Computed values

r2SCAN+rVV10 gives LaRuSb$_{2}$ (lanthanum ruthenium antimonide) (P4/nmm) a stiffness coefficient c$_{11}$ of 153 GPa, a stiffness coefficient c$_{12}$ of 67.7 GPa, a stiffness coefficient c$_{13}$ of 52.9 GPa, a stiffness coefficient c$_{33}$ of 112 GPa, a stiffness coefficient c$_{44}$ of 46.4 GPa and a stiffness coefficient c$_{66}$ of 70.3 GPa.
DFT-r2SCAN gives the Cu-Au-Al compound CuAu$_{3}$Al$_{2}$ (Imma) a volume-normalised absorption cross-section of a small spherical particle in water over 400–700 nm of 15 μm²/μm³ and a volume-normalised absorption cross-section of a small spherical particle in water over 700–1350 nm of 3.6 μm²/μm³.
r2SCAN+U gives CaVO$_{3}$ (calcium vanadium oxide) (C2/c) a NN V–O separation of 1.85 Å and a NN Ca–O separation of 2.38 Å.
r2SCAN+rVV10 predicts that Ge2Te2S (Cmc21) has a calculated fundamental gap including spin–orbit effects of 0.00 eV.